{"compound": "hexagonal InGaSeTe", "space_group": "P-6m2, hexagonal", "method": "r2SCAN+rVV10", "average volume per atom [Å^3/atom]": 30.0}